First-principles data

Crystal; Space group; Theory; Magnetization M [μB per atom]
AlRbSiTe4; C2/c; r2SCAN+rVV10; 0.00
PbIrRbH6; F-43m; r2SCAN meta-GGA; 0.00
MgBr2; P-3m1; optB86b-vdW; 0.00
Nb7BaO9; P4/mmm; r2SCAN meta-GGA; 0.00
Al2Pt2Ca; I4/mmm; r2SCAN meta-GGA; 0.00
Ga3Mg5; Pnma; r2SCAN meta-GGA; 0.00
ZnCu2SiTe4; Pmn21; r2SCAN meta-GGA; 0.00
NaK2BP2; Immm; r2SCAN+rVV10; 0.00